DFT results

Calculations on an O atom (bonded to 3 In and 1 Ga; 2.39 Å from the defect) at an O vacancy (charge +2; the missing O was bonded to 3 In and 1 Ga; nearest metals Ga at 2.1 Å, In at 2.3 Å, In at 2.6 Å, In at 2.6 Å and Ga at 3.3 Å) in low-density amorphous InGaZnO4 (5.53 g/cm³) with r2SCAN (remark: not checked against measurements; a learned potential made the glass; includes a lasting rearrangement of the glass; without the cell's charged background, about 0.2 eV higher per unit of positive charge; with the core hole its sign may differ) yield an initial-state contribution to the O 1s binding energy shift from the average over O atoms in the defect-free film of 0.71 eV and an initial-state oxygen 1s core-electron binding energy minus that of the same atom without the defect of 0.51 eV.